DFT results

low-density amorphous InGaZnO<sub>4</sub> (5.24 g/cm³), In atom (neighbours O at 2.13, 2.13, 2.14, 2.15, 2.34 and 2.35 Å; nearest metal Zn at 2.97 Å; 4.88 Å from the defect) at an O vacancy (charge +1; the missing O was bonded to 2 Ga and 1 Zn; nearest metals Ga at 1.8 Å, Zn at 2.1 Å, Ga at 2.5 Å, In at 3.4 Å and In at 3.7 Å); LAK on r2SCAN geometries (remark: a learned potential made the glass; this form is never the stable one in HSE06); site-projected s spin magnetisation (PAW sphere) 0.002 electrons; atomic p spin population (PAW sphere) 0.001 electrons; d-orbital spin population in the atom's PAW sphere 0.000 electrons